First-principles data

Crystal, Case, Theory, Remark, Stable charge state at the VBM of amorphous InGaZnO₄ [e], q at EF = E_CBM of amorphous InGaZnO₄ [e]
C on O's site near the interface of amorphous SiO2 on amorphous InGaZnO4, 4.0 Å into the amorphous InGaZnO4 from interface 1, HSE06 hybrid DFT, one site in one model; shallow levels aren't counted; includes a wider rearrangement of the stack, 6, 4